Calculated properties

Σ9 (221) symmetric tilt boundary about [1-10] in fcc Ag, with Ga on an Ag site, 0.51 nm² of boundary per Ga atom, tensile test along the boundary normal at T = 0 K, in-plane lattice constants held fixed, 80-site bicrystal, shortest in-plane dimension 5.8 Å, boundary separation 14 Å, zero strain at the length of the solute-free bicrystal by r²SCAN → distance between the Ag-Ga neighbours that the load stretches most (at 0% strain) 2.75 Å, largest void radius at 0% strain (measured to the nearest nucleus) 2.2 Å